First-principles data

Within HSE06//r²SCAN+rVV10, the removal of one surface atom as TiCl4(g) on SrTiO3(001) (tetragonal, SrO-terminated), bare before adsorption of 14.9 HCl per nm² (1.21 nm² surface cell) (remark: not checked against measurements; a lower structure may exist; a rebuilt layer, which a real surface needn't reach; an upper bound) is found to have a lowest removal energy found among the sites, with any ligands supplied by the surface of 4.72 eV.
The removal of one surface atom as GeCl4(g) on Ge(111) with one H on every top Ge atom after H→Cl exchange of 7.2 per nm² (1.25 nm² surface cell) was studied in rev-vdW-DF2//r²SCAN+rVV10 (remark: not checked against measurements; an upper bound), where its lowest removal energy found among the sites, with any ligands supplied by the surface equals 3.89 eV.
The removal of one surface atom as CuCl(g) on initially bare Cu2O(111), after replacing 4.8 O per nm² by 2 Cl each (1.24 nm² cell) was studied in r²SCAN+rVV10 (remark: not checked against measurements; a rebuilt layer, which a real surface needn't reach; an upper bound), where its lowest removal energy found among the sites, with any ligands supplied by the surface equals 3.16 eV.
Within rev-vdW-DF2//r²SCAN+rVV10, the removal of one surface atom as H2O(g) on HBr-covered hexagonal La2O3(0001) (3.3 HBr per nm², starting from the bare surface) (1.20 nm² surface cell) (remark: not checked against measurements; a rebuilt layer, which a real surface needn't reach; an upper bound) is found to have a lowest removal energy found among the sites, with any ligands supplied by the surface of 2.53 eV.
Within rev-vdW-DF2//r²SCAN+rVV10, the removal of one surface atom as TaO2(g) on initially unpassivated tantalum (110) surface with oxygen adsorbed to an areal density of 3.3 atoms/nm² (0.92 nm² surface cell) (remark: not checked against measurements; an upper bound) is found to have a lowest removal energy found among the sites, with any ligands supplied by the surface of 9.58 eV.
Within HSE06//r²SCAN+rVV10, the removal of one surface atom as SiI3(g) on H-terminated 4H-SiC(000-1) (one H per top C) with 12.2 H per nm² replaced by I (0.98 nm² surface cell) (remark: not checked against measurements; a rebuilt layer, which a real surface needn't reach; an upper bound; on the hexagonally stacked one of this polytype's two terraces) is found to have a lowest removal energy found among the sites, with any ligands supplied by the surface of 3.22 eV.
The removal of one surface atom as IrF(g) on initially unpassivated iridium (100) surface with fluorine adsorbed to an areal density of 13.6 atoms/nm² (1.18 nm² surface cell) was studied in RPBE//r²SCAN+rVV10 (remark: not checked against measurements; an upper bound), where its lowest removal energy found among the sites, with any ligands supplied by the surface equals 5.07 eV.
Within RPBE//r²SCAN+rVV10, the removal of one surface atom as AgH(g) on initially unpassivated silver (111) surface with hydrogen adsorbed to an areal density of 6.9 atoms/nm² (0.86 nm² surface cell) (remark: not checked against measurements; an upper bound) is found to have a lowest removal energy found among the sites, with any ligands supplied by the surface of 1.80 eV.
The removal of one surface atom as AuH(g) on initially bare Au(100), after adsorbing 11.9 H per nm² (1.34 nm² cell) was studied in r²SCAN+rVV10 (remark: not checked against measurements; an upper bound), where its lowest removal energy found among the sites, with any ligands supplied by the surface equals 3.09 eV.
Within HSE06//r²SCAN+rVV10, the removal of one surface atom as SiF4(g) on Si(111) (top Si atoms each bonded to one OH) after replacing 5.2 OH/nm² with F (1.15 nm² surface cell) (remark: not checked against measurements; an upper bound; its electronic state is in doubt) is found to have a lowest removal energy found among the sites, with any ligands supplied by the surface of 5.02 eV.
Within RPBE//r²SCAN+rVV10, the removal of one surface atom as ZrI(g) on ZrN(100) surface carrying 7.2 adsorbed iodine atoms per nm², with no adsorbates beforehand (0.84 nm² surface cell) (remark: not checked against measurements; an upper bound) is found to have a lowest removal energy found among the sites, with any ligands supplied by the surface of 5.78 eV.
Within RPBE//r²SCAN+rVV10, the removal of one surface atom as AlBr3(g) on AlN (0001) face bearing NH3 on one in four first-layer Al atoms and NH2 on all the others, once Br has displaced 9.0 NH2/nm² (1.00 nm² surface cell) (remark: not checked against measurements; a rebuilt layer, which a real surface needn't reach; an upper bound; the polar slab has an unscreened field) is found to have a lowest removal energy found among the sites, with any ligands supplied by the surface of -0.03 eV.
The removal of one surface atom as Rh(g) on initially bare Rh(111), after adsorbing 8.0 O per nm² (0.75 nm² cell) was studied in r²SCAN+rVV10 (remark: not checked against measurements; an upper bound; r2SCAN+rVV10's magnetism here may be an artefact), where its lowest removal energy found among the sites, with any ligands supplied by the surface equals 7.10 eV.
The removal of one surface atom as TiCl4(g) on HCl/anatase-TiO2(001) (coverage 5.5 nm⁻², clean starting surface) (1.28 nm² surface cell) was studied in rev-vdW-DF2//r²SCAN+rVV10 (remark: not checked against measurements; a rebuilt layer, which a real surface needn't reach; an upper bound; the starting surface has a lower form), where its lowest removal energy found among the sites, with any ligands supplied by the surface equals 2.92 eV.
The removal of one surface atom as CBr4(g) on diamond(100)-(2×1), with one H on each dimer atom, after replacing 15.8 H per nm² by Br (1.01 nm² cell) was studied in rev-vdW-DF2//r²SCAN+rVV10 (remark: not checked against measurements; a rebuilt layer, which a real surface needn't reach; an upper bound), where its lowest removal energy found among the sites, with any ligands supplied by the surface equals 2.63 eV.
The removal of one surface atom as Co(g) on initially bare Si-Co-Si-trilayer-terminated CoSi2(111) after adsorption of 0.9 N per nm² (1.10 nm² surface cell) was studied in RPBE//r²SCAN+rVV10 (remark: not checked against measurements; a rebuilt layer, which a real surface needn't reach; an upper bound; r2SCAN+rVV10's magnetism here may be an artefact), where its lowest removal energy found among the sites, with any ligands supplied by the surface equals 5.00 eV.
Within r²SCAN+rVV10, the removal of one surface atom as YBr3(g) on initially bare bixbyite-type Y2O3(111) after O → 2 Br exchange at 6.2 O sites per nm² (1.94 nm² surface cell) (remark: not checked against measurements; a rebuilt layer, which a real surface needn't reach; an upper bound) is found to have a lowest removal energy found among the sites, with any ligands supplied by the surface of 2.61 eV.
The removal of one surface atom as SiF4(g) on rearranged bare C54-TiSi2(001) carrying 15.3 adsorbed F per nm² (1.57 nm² surface cell) was studied in rev-vdW-DF2//r²SCAN+rVV10 (remark: not checked against measurements; a rebuilt layer, which a real surface needn't reach; an upper bound), where its lowest removal energy found among the sites, with any ligands supplied by the surface equals 0.34 eV.
The removal of one surface atom as SO2(g) on monolayer MoS2, after replacing 2.9 S per nm² by 2 O each (1.40 nm² cell) was studied in HSE06//r²SCAN+rVV10 (remark: not checked against measurements; a rebuilt layer, which a real surface needn't reach; an upper bound; this coverage is unstable against its neighbours, or a lower structure was missed), where its lowest removal energy found among the sites, with any ligands supplied by the surface equals 0.09 eV.
The removal of one surface atom as AsO(g) on GaAs(110) surface carrying 8.9 adsorbed oxygen atoms per nm², with no adsorbates beforehand (1.35 nm² surface cell) was studied in HSE06//r²SCAN+rVV10 (remark: not checked against measurements; a rebuilt layer, which a real surface needn't reach; an upper bound), where its lowest removal energy found among the sites, with any ligands supplied by the surface equals 4.23 eV.
Within HSE06//r²SCAN+rVV10, the removal of one surface atom as H2O(g) on fluorinated α-Al2O3(0001) with 15.3×10¹⁴ bridging F/cm², after adsorbing 5.8×10¹⁴ HF/cm² (1.37 nm² surface cell) (remark: not checked against measurements; a rebuilt layer, which a real surface needn't reach; an upper bound) is found to have a lowest removal energy found among the sites, with any ligands supplied by the surface of 1.54 eV.
The removal of one surface atom as H2O(g) on α-cristobalite SiO2(101) in reconstructed form, with surface NH2, after adsorption of 2.5 HF per nm² (1.63 nm² surface cell) was studied in RPBE//r²SCAN+rVV10 (remark: not checked against measurements; an upper bound; the surface is metastable, as it has a lower form), where its lowest removal energy found among the sites, with any ligands supplied by the surface equals 4.68 eV.
Within rev-vdW-DF2//r²SCAN+rVV10, the removal of one surface atom as HfCl4(g) on HCl-dosed m-HfO2(-111), initially clean, at an uptake of 5.3 HCl nm⁻² (1.31 nm² surface cell) (remark: not checked against measurements; a rebuilt layer, which a real surface needn't reach; an upper bound) is found to have a lowest removal energy found among the sites, with any ligands supplied by the surface of 6.00 eV.
Within RPBE//r²SCAN+rVV10, the removal of one surface atom as In(g) on InP(110) surface carrying 4.1 adsorbed nitrogen atoms per nm², with no adsorbates beforehand (1.47 nm² surface cell) (remark: not checked against measurements; a rebuilt layer, which a real surface needn't reach; an upper bound) is found to have a lowest removal energy found among the sites, with any ligands supplied by the surface of 3.00 eV.